LiCa2CuN2 (space group P42/mnm) was studied in HSE06, without spin-orbit coupling, where its calculated photodiode band gap equals 2.12 eV. monoclinic Cu₂K₂S₄Th (space group C2/m, No. 12) was studied in HSE06, with r2SCAN's spin-orbit correction, where its calculated photodiode band gap equals 2.08 eV. Within HSE06, with r2SCAN's spin-orbit correction, Bi4Ge3O12 (space group I-43d) (wavelength: 248, thickness: 2000, diameter: 80, bias: 5, gap: HSE06, bands: hse06) is found to have a calculated photodiode band gap of 4.49 eV. tetragonal Cd₂CuGaTe₄ (space group I4̄2m, No. 121) was studied in HSE06, with r2SCAN's spin-orbit correction, where its calculated photodiode band gap equals 1.14 eV. Within HSE06, with r2SCAN's spin-orbit correction, hexagonal BaGeO₆Te (space group P6̄c2, No. 188) is found to have a calculated photodiode band gap of 5.00 eV. monoclinic Mg₂Te₃Zn (space group Cc, No. 9) (wavelength: 355, thickness: 2000, diameter: 80, bias: 5, gap: HSE06, bands: semilocal, hole mobility: 270, shift: 0.58) was studied in HSE06, with r2SCAN's spin-orbit correction and a shift set by hand (remark: with an input set by hand), where its calculated photodiode band gap equals 3.26 eV. orthorhombic GeSSe (space group I2₁2₁2₁, No. 24) (wavelength: 980, thickness: 1500, diameter: 30, bias: 3, gap: HSE06, bands: hse06) was studied in HSE06, with r2SCAN's spin-orbit correction, where its calculated photodiode band gap equals 2.68 eV. Within HSE06, with r2SCAN's spin-orbit correction, tetragonal BaCu₂O₂ (space group I4₁/amd, No. 141) is found to have a calculated photodiode band gap of 2.55 eV.